DFT results

| crystal | space group | method | remark | ΔH_mix relative to SrAu2Zn2 (I4/mmm) and SrNi2Zn2 (I4/mmm) [meV per atom] |
|---|---|---|---|---|
| SrNiAuZn2 | Cmcm, no. 63 | r²SCAN+rVV10 | doubtful | -14.91 |